Calculated properties

rMGGAC predicts that orthorhombic YNbN$_2$O (Pmc2$_1$) (remark: doubtful) has an electron band mass of 1.12 mₑ.
DFT-PBEsol gives an antimony substitutional on silicon (SbSi) in trigonal iron silicide Fe$_2$Si (P-3m1) (8.33% Sb) an average DOS within approximately ±0.4 eV of the Fermi level of 0.696 states/eV per atom, a spin polarization ratio near the Fermi energy of 20.44 %, a net spin magnetic moment per cell of 25.12 μ_B and a highest spin moment of any atom of 2.591 μ_B.
DFT-PBEsol predicts that hexagonal intermetallic FeGa$_2$Al$_6$ (P-62m) has an average volume per atom of 15.4 Å3/atom.
DFT-r2SCAN predicts that the (10-10) surface of Mg3Sc3Pd2Au (P-62m) (18.7 Å film) has an E$_{surf}$ of 1.24 J/m2.
DFT-PBEsol predicts that the tetragonal intermetallic Hf$_5$Co$_4$Zn (110) surface (P4/mmm) (4.4 Å film) has an average nearest-neighbor distance ⟨d$_{NN}$⟩ of 2.478 angstrom, a film thickness (nucleus to nucleus) of 2.247 angstrom and a minimum interatomic distance of 2.412 angstrom.
DFT-r2SCAN gives a nickel substitutional on cobalt (NiCo) (site 1 of 2) in monoclinic magnesium cobalt oxide MgCo$_3$O$_6$ (C2/m) (1 in 9) a cell parameter a of 4.826 angstrom, a unit cell dimension b of 8.339 angstrom, a c lattice constant of 5.080 angstrom, an average distance from the dopant site to its 6 nearest neighbors of 1.876 angstrom and a relative variation of the volume per atom of 0.115 %.
DFT-r2SCAN predicts that monoclinic intermetallic Ni$_3$CuSn$_3$ (Cm) has an average DOS within approximately ±0.2 eV of the Fermi level of 0.506 states/eV per atom.
DFT-PBEsol gives a gold substitutional on palladium (AuPd) (next to 7 Al, 1 Hf and 6 Pd) in trigonal intermetallic HfPd$_3$Al$_2$ (P-3m1) (1 in 18) an average DOS within approximately ±0.4 eV of the Fermi level of 0.462 states/eV per atom.
AM05 gives rhombohedral MoB$_2$ an average DOS within approximately ±0.4 eV of the Fermi level of 0.294 states/eV per atom.
r2SCAN+D3(BJ) predicts that the hexagonal niobium silver tin carbide Nb$_4$AgSnC$_2$ (11-20) surface (P-6m2) (7.9 Å film) has an E$_{surf}$ of 2.51 J/m2.
optB88-vdW gives an indium substitutional on germanium (InGe) (4-fold site) in orthorhombic lanthanum silver zinc germanide La$_2$AgZn$_4$Ge$_3$ (C222) (1 in 9) (remark: doubtful: it includes the strain energy of another functional's geometry) an energy of substitution of 0.16 eV.
DFT-PBEsol gives rhombohedral intermetallic Pd$_5$Sn (R32) an average DOS within approximately ±0.4 eV of the Fermi level of 0.756 states/eV per atom, a modulus of rigidity (Hill average) of 51.84 GPa, an isotropic Young's modulus in the Voigt–Reuss–Hill (VRH) scheme of 142.4 GPa, an elastic stiffness c11 of 271.3 GPa, an elastic stiffness c12 of 167.1 GPa and an elastic stiffness c13 of 131.4 GPa.